First-principles data

PdNO2Br6 [Cmmm], 1.5 GPa by r2SCAN+D3(BJ) => density of states within about 0.2 eV of the Fermi energy 0.737 states/eV per atom
ZnHgSe2 [P3m1], in the unit cell of CdHgSe2 by MN12-SX => computed Eg 0.36 eV
Sr6SnSiO2 [Fm-3m] by r²SCAN => density 4.412 g/cc, average distance from each atom to its closest neighbor 2.761 angstrom, cell length a 10.20 angstrom, average distance d_avg from Sn to the 12 nearest atoms 3.606 angstrom, average distance d_avg from Si to the 12 nearest atoms 3.606 angstrom
HfPt2 [Fmmm] by r²SCAN => density of states within about 0.4 eV of the Fermi energy 0.549 states/eV per atom
GaNbO4 (gallium niobate) [I-4m2] by MACE-MPA-0+D3(BJ) (machine-learned potential) => B0 171 GPa
Cu2Ni2AsP [P4mm] by HSE => computed Eg 0.00 eV
NbTa2Ge2Si4 [C222] by r²SCAN => density of states within about 0.2 eV of the Fermi energy 0.342 states/eV per atom
HfSe3 (hafnium triselenide) [P21/m], +1.5% [010] uniaxial strain by r2SCAN+D3(BJ) => E(ε) − E(0) 2.050 meV per atom, stress along the uniaxial loading direction (positive for tension) 1.885 GPa
Zn2HgS3 [I212121] by HSE => formation enthalpy -0.55 eV atom⁻¹
BaScGa [P4/nmm] by HISS => density of states within about 0.2 eV of the Fermi energy 0.243 states/eV per atom
Na4BaAs2 [R-3m] by r²SCAN (remark: without LO-TO splitting) => highest optical phonon frequency at Γ 219 cm⁻¹
C15b MgCu4Sn, +1% (001) biaxial strain by r2SCAN+rVV10 => computed Eg 0.00 eV